Crystal	Symmetry	Method	Result
P63/mmc AuSn (10-11)/P41212 SiO2 (001) junction	-	r2SCAN+rVV10	d_min (film–substrate) 2.74 Å; interface dipole Δ 0.32 eV
orthorhombic In2PtMg	Cmcm, orthorhombic	DFT-r2SCAN	EFG V_zz (Pt) -9.23 ×10²¹ V/m²; Pt quadrupolar asymmetry parameter η_Q 0.08